Relaxed structures from a DFT study of the P vacancy at the P core of the 30° Shockley partial in InP (F-43m)

They can include metastable forms and reference structures, such as a clean host or a free molecule. Learned potentials proposed many of the starting structures, and made any amorphous part.

The defect in the dipole's cell (In288P287, net moment 1 μB), relaxed in r2SCAN:
575
Lattice="22.3452 -20.4671 0.9988 21.172 20.4671 -0.9253 0 0 16.707" pbc="T T T"
P 13.006 9.791 -0.402
In 27.546 7.208 -0.258
P 27.509 9.767 -0.26
In 15.434 10.633 -0.274
In 29.903 10.637 -0.343
P 17.881 6.379 -0.225
P 25.138 6.367 -0.197
In 20.301 7.215 -0.191
P 20.273 9.772 -0.207
In 22.686 10.606 -0.205
P 15.474 13.196 -0.249
P 22.675 13.165 -0.167
In 17.898 14.046 -0.173
In 25.079 13.973 -0.208
In 25.212 3.81 -0.135
P 25.053 16.55 -0.127
P 17.987 16.603 -0.08
In 20.413 17.473 -0.061
In 15.762 0.435 0.034
In 22.925 0.409 0.025
P 13.398 -0.477 0.144
In 27.996 -2.978 0.236
In 13.52 -3.029 0.292
P 30.533 -7.217 0.394
P 32.984 -3.732 0.369
In 11.161 -6.549 0.484
In 32.954 -6.312 0.484
P 11.19 -4.027 0.5
P 8.723 -7.28 0.616
In 6.309 -3.428 0.664
In 35.428 -2.92 0.847
In 4.776 0.384 0.964
P 43.017 -0.442 1.095
In 40.617 0.428 1.165
P 4.514 2.966 1.247
P 35.64 -0.389 1.278
In 6.897 3.928 1.346
P 6.941 6.465 1.435
In 35.939 3.886 1.516
P 9.77 -0.583 1.623
P 35.975 6.439 1.556
In 9.381 7.24 1.627
P 11.862 2.932 1.738
P 33.532 3.127 1.688
In 31.146 7.282 1.699
P 31.128 9.831 1.726
In 11.805 10.692 1.667
P 14.235 6.383 1.769
P 28.762 6.382 1.825
P 16.653 9.787 1.826
In 26.308 10.613 1.837
In 14.277 3.824 1.855
In 28.826 3.82 1.887
P 21.517 6.37 1.904
In 16.66 7.227 1.854
In 23.93 7.213 1.892
P 23.899 9.772 1.881
In 19.073 10.635 1.881
P 19.1 13.195 1.919
P 26.297 13.175 1.873
In 21.513 14.055 1.939
P 31.273 -0.448 1.978
P 19.167 2.971 1.955
P 26.424 2.967 1.957
In 21.583 3.814 1.97
P 21.599 16.615 2.023
In 24.003 17.52 2.023
P 24.166 -0.442 2.11
In 12.1 0.411 2.149
In 19.308 0.421 2.126
In 26.57 0.412 2.073
In 21.977 -16.631 2.25
P 16.897 -0.428 2.17
P 19.563 -17.48 2.296
P 22.024 -14.07 2.338
In 24.442 -13.222 2.347
In 21.994 -6.395 2.342
P 21.921 -3.839 2.264
In 17.081 -2.981 2.297
In 24.336 -2.993 2.272
In 33.523 0.659 2.33
In 17.208 -13.195 2.397
P 24.453 -10.659 2.376
P 17.204 -10.639 2.426
In 19.614 -9.796 2.377
In 26.869 -9.801 2.422
P 19.581 -7.239 2.359
P 26.857 -7.241 2.388
In 14.744 -6.4 2.445
P 14.685 -3.843 2.405
P 29.235 -3.832 2.358
In 31.658 -2.946 2.394
In 29.28 -6.389 2.463
In 9.94 -3.035 2.469
P 31.739 -10.657 2.567
In 12.372 -9.816 2.562
P 12.345 -7.262 2.602
P 34.173 -7.202 2.601
In 7.522 -6.439 2.718
In 7.511 0.517 2.719
In 36.608 -6.388 2.827
P 7.537 -3.845 2.788
P 36.675 -3.83 2.917
In 39.124 -3.001 3.012
P 3.2 -0.409 2.957
In 0.752 0.425 3.092
P 39.4 -0.454 3.226
In 37.005 0.378 3.347
P 8.127 2.964 3.416
P 37.117 2.963 3.567
P 10.589 6.331 3.74
In 34.778 7.269 3.661
In 10.572 3.745 3.772
In 32.385 3.984 3.802
P 32.347 6.514 3.791
In 13.003 7.227 3.842
P 13.011 9.801 3.776
In 29.92 10.655 3.823
In 27.554 7.227 3.914
P 27.521 9.786 3.915
In 15.435 10.646 3.904
P 15.464 13.21 3.929
P 15.51 2.971 3.975
P 30.039 2.967 3.962
In 17.939 3.814 4.03
In 25.212 3.815 4.038
P 17.88 6.372 3.953
P 25.148 6.373 3.978
In 20.3 7.217 3.987
P 20.282 9.776 3.97
In 22.695 10.624 3.973
P 22.709 13.185 4.013
In 25.114 14.04 3.979
In 17.888 14.051 4.008
In 30.127 0.388 4.106
P 22.806 2.967 4.064
P 17.964 16.609 4.107
P 25.175 16.6 4.07
In 20.385 17.48 4.115
P 20.558 -0.439 4.2
P 27.733 -0.449 4.198
In 15.615 0.424 4.225
In 22.957 0.414 4.187
P 23.187 -17.484 4.329
In 25.616 -16.649 4.332
In 20.708 -2.99 4.346
P 13.166 -0.431 4.35
In 18.34 -16.631 4.392
P 25.655 -14.079 4.432
In 20.81 -13.214 4.428
P 23.208 -7.245 4.438
In 18.372 -6.394 4.448
P 18.303 -3.839 4.377
P 25.561 -3.843 4.38
In 27.983 -2.991 4.421
P 18.4 -14.066 4.471
In 28.06 -13.184 4.52
P 20.818 -10.652 4.463
P 28.094 -10.625 4.528
In 16.002 -9.798 4.524
In 23.234 -9.805 4.459
P 15.968 -7.245 4.515
In 25.627 -6.399 4.466
P 32.999 -3.719 4.543
In 13.449 -2.979 4.47
P 13.6 -10.652 4.617
In 30.524 -9.781 4.636
P 30.538 -7.209 4.571
In 11.108 -6.347 4.661
In 32.959 -6.302 4.66
P 11.025 -3.755 4.673
P 8.726 -7.251 4.79
In 6.388 -2.964 4.938
In 35.468 -2.962 5.016
P 6.734 -0.429 5.032
In 4.299 0.408 5.143
In 33.607 0.653 5.13
P 42.976 -0.43 5.229
In 40.565 0.426 5.34
P 4.461 2.97 5.434
P 35.858 -0.464 5.478
In 6.886 3.844 5.482
P 6.933 6.403 5.605
In 35.965 3.896 5.672
P 35.983 6.446 5.737
In 9.365 7.222 5.795
In 11.798 10.686 5.843
P 11.837 2.896 5.938
P 33.576 3.105 5.858
In 31.14 7.294 5.896
P 31.125 9.841 5.903
In 14.266 3.802 6.042
In 28.815 3.825 6.03
P 14.229 6.367 5.951
P 28.757 6.386 5.997
In 16.655 7.219 6.03
P 16.648 9.78 5.999
In 26.306 10.611 6.013
P 19.179 2.973 6.129
P 26.415 2.967 6.131
In 21.593 3.816 6.145
P 21.521 6.371 6.079
In 23.933 7.213 6.066
P 23.899 9.769 6.057
In 19.069 10.626 6.056
P 19.093 13.185 6.09
P 26.295 13.166 6.054
In 21.504 14.044 6.106
P 31.477 -0.377 6.181
P 21.568 16.601 6.191
In 23.972 17.479 6.167
P 16.94 -0.434 6.27
P 24.137 -0.445 6.301
In 19.34 0.421 6.264
In 26.532 0.412 6.272
In 21.957 -16.626 6.418
P 21.916 -3.839 6.449
P 19.544 -17.481 6.467
P 22.017 -14.065 6.509
In 24.433 -13.212 6.513
P 24.454 -10.649 6.549
P 19.577 -7.236 6.543
In 21.991 -6.395 6.523
P 14.69 -3.853 6.527
P 29.262 -3.807 6.532
In 17.084 -2.986 6.451
In 24.331 -2.995 6.454
In 17.215 -13.189 6.572
P 17.204 -10.634 6.61
In 19.614 -9.794 6.556
In 26.87 -9.786 6.607
P 26.866 -7.226 6.568
In 14.75 -6.408 6.602
In 29.293 -6.37 6.64
In 31.688 -2.901 6.57
In 12.088 0.409 6.563
P 31.732 -10.67 6.742
In 12.373 -9.822 6.697
P 12.35 -7.271 6.689
P 34.167 -7.207 6.778
In 7.518 -6.451 6.902
In 9.918 -3.089 6.914
In 36.601 -6.392 7.017
P 7.524 -3.906 6.987
P 36.659 -3.835 7.124
In 39.099 -2.984 7.199
P 3.005 -0.431 7.192
In 0.617 0.436 7.272
In 7.677 0.468 7.251
P 39.355 -0.433 7.433
In 36.954 0.455 7.592
P 8.091 2.982 7.6
P 9.925 -0.622 7.744
P 37.117 3.012 7.755
In 34.766 7.281 7.838
P 10.575 6.333 7.915
In 10.559 3.754 7.955
In 32.373 3.897 7.95
P 32.357 6.454 7.955
In 12.994 7.225 8.015
P 13.005 9.798 7.951
In 29.905 10.635 8.005
P 15.548 2.979 8.15
P 30.003 3 8.128
P 17.891 6.388 8.129
In 27.547 7.208 8.095
P 20.282 9.78 8.146
P 27.512 9.765 8.091
In 15.433 10.636 8.08
In 22.694 10.623 8.149
P 15.467 13.197 8.105
In 25.1 14.029 8.149
In 30.18 0.451 8.212
P 22.803 2.964 8.246
In 17.961 3.836 8.202
In 25.212 3.811 8.219
P 25.139 6.367 8.157
In 20.309 7.224 8.162
P 22.696 13.18 8.187
In 17.889 14.045 8.181
P 25.133 16.583 8.233
P 27.782 -0.432 8.345
P 17.963 16.602 8.274
In 20.383 17.472 8.294
P 20.516 -0.434 8.392
In 15.847 0.444 8.387
In 22.925 0.41 8.377
P 23.15 -17.476 8.505
In 25.57 -16.613 8.504
In 20.69 -2.986 8.524
P 13.511 -0.475 8.491
In 18.35 -16.62 8.574
P 18.404 -14.058 8.649
P 25.638 -14.055 8.607
In 20.813 -13.21 8.606
P 20.823 -10.649 8.64
In 23.238 -9.803 8.637
P 23.215 -7.243 8.614
In 18.358 -6.389 8.628
In 25.632 -6.391 8.644
P 18.279 -3.831 8.558
P 25.573 -3.834 8.556
In 13.539 -3.029 8.646
In 27.996 -2.977 8.59
In 28.062 -13.208 8.686
P 28.093 -10.643 8.702
In 15.985 -9.794 8.703
P 15.947 -7.235 8.698
P 30.533 -7.217 8.749
P 32.986 -3.731 8.723
P 13.573 -10.626 8.796
In 30.52 -9.79 8.811
In 11.173 -6.565 8.833
In 32.954 -6.311 8.839
P 11.217 -4.049 8.843
P 8.735 -7.29 8.963
In 6.345 -3.001 9.08
In 35.43 -2.918 9.201
P 6.397 -0.444 9.239
In 4.067 0.47 9.348
P 42.969 -0.44 9.449
In 40.578 0.426 9.517
P 35.657 -0.387 9.631
P 4.413 3.003 9.606
In 6.862 3.838 9.682
P 6.924 6.395 9.788
In 35.941 3.885 9.868
P 35.976 6.439 9.909
P 9.971 -0.634 9.985
P 33.534 3.126 10.04
In 9.36 7.216 9.978
In 11.796 10.681 10.021
P 11.885 2.927 10.083
P 14.24 6.387 10.121
In 31.149 7.276 10.051
P 31.132 9.823 10.074
In 14.293 3.83 10.204
In 28.826 3.818 10.24
P 28.763 6.379 10.177
In 16.664 7.229 10.207
In 23.931 7.213 10.245
P 16.651 9.787 10.179
P 23.9 9.77 10.233
In 19.07 10.631 10.233
In 26.308 10.612 10.185
P 26.303 13.168 10.218
P 31.279 -0.447 10.332
P 19.172 2.973 10.312
P 26.424 2.966 10.311
In 21.587 3.816 10.325
P 21.518 6.371 10.258
P 19.089 13.189 10.271
In 21.501 14.042 10.283
In 23.966 17.466 10.335
In 26.568 0.411 10.427
P 21.561 16.598 10.376
P 16.925 -0.425 10.545
P 24.162 -0.441 10.466
In 12.236 0.414 10.498
In 19.33 0.423 10.491
P 19.541 -17.481 10.65
In 21.947 -16.618 10.605
P 21.919 -3.839 10.618
In 24.334 -2.992 10.626
P 22.013 -14.06 10.692
In 17.21 -13.196 10.75
In 24.429 -13.211 10.703
P 24.449 -10.651 10.731
In 19.613 -9.797 10.731
P 19.578 -7.239 10.712
P 26.857 -7.243 10.745
In 21.992 -6.396 10.696
P 29.235 -3.832 10.712
In 17.089 -2.978 10.654
In 31.658 -2.946 10.748
In 33.533 0.658 10.683
P 17.203 -10.639 10.779
In 26.869 -9.803 10.783
In 14.746 -6.401 10.801
In 29.28 -6.389 10.818
P 14.693 -3.843 10.765
In 9.959 -3.095 10.826
P 31.728 -10.676 10.92
In 12.375 -9.819 10.918
P 12.35 -7.266 10.961
P 34.167 -7.21 10.956
In 7.526 -6.444 11.054
P 7.559 -3.896 11.109
In 36.602 -6.392 11.182
In 7.826 0.427 11.175
P 36.668 -3.833 11.274
In 39.116 -3 11.373
P 2.973 -0.448 11.445
In 0.593 0.434 11.513
P 39.409 -0.455 11.606
In 37.011 0.376 11.712
P 8.13 2.928 11.753
P 37.114 2.962 11.924
In 34.778 7.269 12.016
In 10.579 3.733 12.107
P 10.581 6.317 12.088
P 32.348 6.513 12.146
P 13.005 9.793 12.129
In 32.387 3.983 12.156
In 12.995 7.219 12.191
In 29.926 10.635 12.174
P 15.508 2.971 12.332
P 30.04 2.967 12.316
P 17.879 6.371 12.308
P 25.146 6.371 12.331
In 20.299 7.215 12.341
In 27.553 7.223 12.267
P 20.28 9.774 12.322
P 27.522 9.78 12.265
In 15.43 10.641 12.257
In 22.693 10.621 12.324
P 15.459 13.205 12.283
In 25.115 14.03 12.315
P 22.806 2.966 12.42
In 17.937 3.813 12.385
In 25.211 3.814 12.392
P 22.708 13.18 12.358
In 17.884 14.047 12.362
P 25.179 16.588 12.388
In 22.958 0.414 12.547
In 30.129 0.388 12.459
P 17.959 16.605 12.466
In 20.379 17.475 12.478
P 20.559 -0.439 12.57
P 27.734 -0.448 12.551
In 15.629 0.425 12.597
P 23.143 -17.476 12.688
In 25.564 -16.617 12.705
P 18.305 -3.84 12.737
P 25.56 -3.842 12.733
In 20.709 -2.992 12.703
P 13.182 -0.426 12.737
In 18.335 -16.631 12.753
P 18.398 -14.066 12.828
P 25.637 -14.059 12.796
In 20.808 -13.214 12.79
P 20.816 -10.652 12.819
In 23.232 -9.806 12.819
P 23.207 -7.246 12.793
In 18.373 -6.395 12.805
In 25.625 -6.397 12.819
In 13.457 -2.975 12.83
In 27.982 -2.991 12.774
In 28.062 -13.217 12.875
P 28.095 -10.65 12.881
In 16.002 -9.799 12.88
P 15.967 -7.246 12.873
P 30.536 -7.217 12.925
P 32.997 -3.723 12.898
P 13.6 -10.652 12.976
In 30.52 -9.791 12.99
In 11.112 -6.351 13.024
In 32.956 -6.307 13.015
P 11.038 -3.759 13.047
P 8.738 -7.277 13.123
In 6.391 -2.977 13.195
In 35.467 -2.965 13.375
P 6.743 -0.453 13.357
In 4.304 0.391 13.479
In 33.61 0.651 13.484
P 42.964 -0.44 13.687
In 40.558 0.424 13.742
P 35.86 -0.467 13.839
P 4.457 2.953 13.763
In 6.892 3.781 13.864
In 35.964 3.894 14.03
P 6.939 6.357 13.956
P 35.983 6.445 14.093
P 33.575 3.104 14.214
In 9.361 7.207 14.15
In 11.795 10.679 14.197
P 11.805 2.896 14.292
P 14.219 6.358 14.302
In 31.14 7.292 14.253
P 31.125 9.839 14.264
In 14.244 3.791 14.393
In 28.815 3.825 14.383
P 21.517 6.367 14.433
P 28.757 6.386 14.351
In 16.647 7.214 14.382
In 23.93 7.206 14.419
P 16.646 9.776 14.351
P 23.894 9.763 14.409
In 19.068 10.626 14.407
In 26.303 10.595 14.362
P 19.099 13.186 14.442
P 26.288 13.153 14.398
In 21.511 14.048 14.448
P 31.478 -0.377 14.534
P 19.173 2.97 14.486
P 26.416 2.967 14.485
In 21.588 3.812 14.5
P 21.596 16.607 14.539
In 23.999 17.51 14.465
In 19.328 0.419 14.631
In 26.534 0.412 14.626
P 16.923 -0.437 14.651
P 24.14 -0.446 14.658
P 19.539 -17.481 14.831
In 21.953 -16.628 14.793
P 21.918 -3.841 14.805
In 17.084 -2.989 14.811
In 24.332 -2.995 14.808
P 22.015 -14.067 14.873
In 17.215 -13.191 14.929
In 24.431 -13.215 14.891
P 24.453 -10.652 14.909
In 19.614 -9.795 14.913
P 19.578 -7.238 14.898
P 26.866 -7.23 14.918
In 21.992 -6.397 14.878
P 14.688 -3.852 14.89
P 29.261 -3.809 14.885
In 31.686 -2.902 14.923
In 11.976 0.402 14.91
P 17.204 -10.635 14.965
In 26.87 -9.791 14.954
In 14.75 -6.407 14.96
In 29.292 -6.372 14.992
P 31.73 -10.683 15.095
In 12.372 -9.82 15.056
P 12.348 -7.268 15.056
P 34.166 -7.213 15.132
In 7.524 -6.511 15.226
P 7.534 -3.944 15.255
In 9.915 -3.055 15.273
In 36.6 -6.396 15.372
P 36.66 -3.839 15.481
In 39.102 -2.989 15.561
P 3.198 -0.433 15.645
In 0.762 0.417 15.679
P 39.345 -0.438 15.818
In 7.337 0.392 15.79
In 36.948 0.456 15.958
P 8.056 2.917 16.002
P 9.719 -0.596 16.095
P 37.118 3.012 16.113
In 34.765 7.281 16.192
In 10.52 3.731 16.321
In 32.371 3.898 16.305
P 10.567 6.318 16.27
P 32.356 6.455 16.312
In 12.987 7.215 16.369
P 15.524 2.973 16.503
P 30.002 3 16.482
In 30.18 0.452 16.564
P 22.802 2.963 16.6
In 17.944 3.825 16.555
P 20.516 -0.436 16.749
P 27.783 -0.433 16.698
P 23.186 -17.486 16.859
In 25.617 -16.657 16.875
In 18.352 -16.62 16.936
P 18.281 -3.833 16.914
P 25.574 -3.835 16.908
In 20.691 -2.988 16.879
P 18.404 -14.059 17.007
P 25.655 -14.085 16.967
In 20.813 -13.211 16.968
In 28.068 -13.209 17.024
P 20.824 -10.651 16.996
P 28.095 -10.644 17.047
In 23.238 -9.803 16.995
P 23.216 -7.244 16.969
In 18.359 -6.391 16.983
In 25.633 -6.392 16.995
In 15.986 -9.795 17.057
P 15.949 -7.237 17.053
P 13.573 -10.627 17.151
In 30.521 -9.791 17.161
